Calculated properties

Task: estimate the r2SCAN+rVV10 result for a freestanding (110)-oriented film of rocksalt GaN (Fm-3m, 12 cation layers thick) (bare) (remark: not checked against measurements; it may have no barrier to the lower form; only metastable).
Answer: tensile surface stress along the 2.98 Å in-plane lattice vector (compression negative) -14.85 N/m, surface stress component perpendicular to the 2.98 Å axis (positive in tension) -8.43 N/m and absolute off-diagonal component of the surface stress tensor, with one axis along the 2.98 Å cell edge 2.13 N/m